[r²SCAN] V3Cu2 (I4/mmm): density of states N(E) averaged over approximately E_F ± 0.2 eV = 0.700 states/eV per atom, polarization-averaged intraband plasma energy = 3.921 eV, ħω_p,ab = 4.341 eV, c-axis Drude plasma frequency = 2.903 eV, bulk resistivity × MFP, directional mean = 10.43 10⁻¹⁶ Ω m², in-plane ρ_0 × λ (⊥ c) = 8.581 10⁻¹⁶ Ω m²
[r²SCAN] InAu2Cu (P4/mmm): density of states N(E) averaged over approximately E_F ± 0.2 eV = 0.271 states/eV per atom, average v_F = 12.49 10⁵ m/s, polarization-averaged intraband plasma energy = 8.504 eV, ħω_p,ab = 8.389 eV, c-axis Drude plasma frequency = 8.729 eV, bulk resistivity × MFP, directional mean = 9.036 10⁻¹⁶ Ω m²
[rVV10] Ni2Ag3 (R-3m): density of states N(E) averaged over approximately E_F ± 0.2 eV = 0.821 states/eV per atom, spin polarisation near the Fermi level = -32.69 %
[PBEsol] Hf2Si (I4/mcm), -2% uniaxial strain along [110]: density of states N(E) averaged over approximately E_F ± 0.2 eV = 0.433 states/eV per atom, strain-induced change in total energy = 5.533 meV per atom, uniaxial stress σ (positive in tension) = -4.857 GPa
[LDA] InOs2Ta (Fm-3m): density of states N(E) averaged over approximately E_F ± 0.2 eV = 0.067 states/eV per atom
[r²SCAN] ZnCoLu (Imma), in the unit cell of ScCoZn: density of states N(E) averaged over approximately E_F ± 0.2 eV = 0.544 states/eV per atom
[r²SCAN] Mg5InSi (P4/mmm) (remark: doubtful: the k-mesh, or the interpolation on it, may be too coarse): density of states N(E) averaged over approximately E_F ± 0.2 eV = 0.305 states/eV per atom
[HSE03] AuCuSc2C (P4/mmm), under 4 GPa pressure: density of states N(E) averaged over approximately E_F ± 0.2 eV = 0.421 states/eV per atom
[r²SCAN+SOC] A15 AuTa3, biaxially strained by -1% in the (001) plane: density of states N(E) averaged over approximately E_F ± 0.2 eV = 1.284 states/eV per atom, strain-induced change in total energy = 5.322 meV per atom, mean biaxial stress (tension positive) = -4.934 GPa
[HSE12] AlPd2Y (P63/mmc), under 3 GPa pressure: density of states N(E) averaged over approximately E_F ± 0.2 eV = 0.426 states/eV per atom
[r²SCAN] ZrHfC (P3m1): density of states N(E) averaged over approximately E_F ± 0.2 eV = 0.608 states/eV per atom, average v_F = 3.407 10⁵ m/s, polarization-averaged intraband plasma energy = 3.636 eV, ħω_p,ab = 4.092 eV, c-axis Drude plasma frequency = 2.487 eV, bulk resistivity × MFP, directional mean = 16.18 10⁻¹⁶ Ω m²
[HSE06] Ni3Mg2Si Laves phase: density of states N(E) averaged over approximately E_F ± 0.2 eV = 0.243 states/eV per atom
[LDA] MoZrSe3Te (P3m1), biaxially strained by -0.5% in the (0001) plane: density of states N(E) averaged over approximately E_F ± 0.2 eV = 0.426 states/eV per atom, strain-induced change in total energy = 0.587 meV per atom, mean biaxial stress (tension positive) = -0.608 GPa
[r²SCAN] Hf4CF3 (Pm-3m): density of states N(E) averaged over approximately E_F ± 0.2 eV = 0.515 states/eV per atom
[r²SCAN] ZnRh2TiLa (I-4m2), in the unit cell of LaTiPt2Zn: density of states N(E) averaged over approximately E_F ± 0.2 eV = 0.665 states/eV per atom
[HSE06] SrMgAu2Si2 (P-3m1): density of states N(E) averaged over approximately E_F ± 0.2 eV = 0.300 states/eV per atom, polycrystalline shear modulus in the Voigt-Reuss-Hill approximation = 42.90 GPa, aggregate Young's modulus Y (VRH) = 108.9 GPa, elastic stiffness constant C11 = 181.5 GPa, elastic stiffness constant C12 = 64.75 GPa, elastic stiffness constant C13 = 42.23 GPa
[r²SCAN] Cu4RhNb (F-43m): density of states N(E) averaged over approximately E_F ± 0.2 eV = 0.292 states/eV per atom
[PBEsol] InGa3AsSb3 (R3m): density of states N(E) averaged over approximately E_F ± 0.2 eV = 0.062 states/eV per atom, polycrystalline shear modulus in the Voigt-Reuss-Hill approximation = 27.07 GPa, aggregate Young's modulus Y (VRH) = 69.06 GPa, elastic stiffness constant C11 = 88.91 GPa, elastic stiffness constant C12 = 33.99 GPa, elastic stiffness constant C13 = 27.90 GPa
[r²SCAN+SOC] InGa2B2Bi5 (R3m), in the unit cell of InGa2B2Sb5: density of states N(E) averaged over approximately E_F ± 0.2 eV = 0.141 states/eV per atom
[r²SCAN] B2 FeCo, biaxially strained by -2.4% in the (110) plane: density of states N(E) averaged over approximately E_F ± 0.2 eV = 0.377 states/eV per atom, average v_F = 6.182 10⁵ m/s, spin polarisation near the Fermi level = -32.00 %, maximum spin magnetic moment on a single atom = 3.062 μB, strain-induced change in total energy = 18.75 meV per atom, mean biaxial stress (tension positive) = -11.71 GPa [measured: unstrained FeCo (CuZn type, Pm-3m): ordered moment 3 μB (for Fe, ordered state)]
[rev-vdW-DF2] CdAu2La (Fm-3m): density of states N(E) averaged over approximately E_F ± 0.2 eV = 0.763 states/eV per atom, average v_F = 5.608 10⁵ m/s
[AM05] SrRhGa (P4/nmm), +0.75% biaxial strain in the (001) plane: density of states N(E) averaged over approximately E_F ± 0.2 eV = 0.300 states/eV per atom, strain-induced change in total energy = 0.900 meV per atom, mean biaxial stress (tension positive) = 0.930 GPa
[r²SCAN-L] InAg2Lu (Fm-3m): density of states N(E) averaged over approximately E_F ± 0.2 eV = 0.347 states/eV per atom, average v_F = 7.688 10⁵ m/s
[LDA] Y2Cu3Si (R-3m): density of states N(E) averaged over approximately E_F ± 0.2 eV = 0.550 states/eV per atom
[PBEsol] AlMo2ZrN4 (P3m1): density of states N(E) averaged over approximately E_F ± 0.2 eV = 0.434 states/eV per atom, polycrystalline shear modulus in the Voigt-Reuss-Hill approximation = 47.91 GPa, aggregate Young's modulus Y (VRH) = 133.5 GPa, elastic stiffness constant C11 = 246.7 GPa, elastic stiffness constant C12 = 141.2 GPa, elastic stiffness constant C13 = 197.1 GPa
[WC] GaNiFeMn (F-43m), under 10 GPa pressure: density of states N(E) averaged over approximately E_F ± 0.2 eV = 0.606 states/eV per atom, average v_F = 1.637 10⁵ m/s, spin polarisation near the Fermi level = 82.49 %, maximum spin magnetic moment on a single atom = 2.620 μB
[r²SCAN-L] ZrPd3 (Pm-3m): density of states N(E) averaged over approximately E_F ± 0.2 eV = 0.487 states/eV per atom, average v_F = 2.375 10⁵ m/s
[HSE06] Sn4Ni (I4/mmm): density of states N(E) averaged over approximately E_F ± 0.2 eV = 0.399 states/eV per atom
[optB88-vdW] InCuNi (F-43m): density of states N(E) averaged over approximately E_F ± 0.2 eV = 0.522 states/eV per atom, average v_F = 7.116 10⁵ m/s
[r²SCAN+SOC] Rh3PtSr2 (R-3m): density of states N(E) averaged over approximately E_F ± 0.2 eV = 0.826 states/eV per atom
[WC] Rh2Re (Cmcm), biaxially strained by -1% in the (010) plane: density of states N(E) averaged over approximately E_F ± 0.2 eV = 0.625 states/eV per atom
[r²SCAN] InTiSb (P4/nmm): density of states N(E) averaged over approximately E_F ± 0.2 eV = 0.828 states/eV per atom, polarization-averaged intraband plasma energy = 4.362 eV, ħω_p,ab = 4.568 eV, c-axis Drude plasma frequency = 3.917 eV, bulk resistivity × MFP, directional mean = 11.64 10⁻¹⁶ Ω m², in-plane ρ_0 × λ (⊥ c) = 11.01 10⁻¹⁶ Ω m²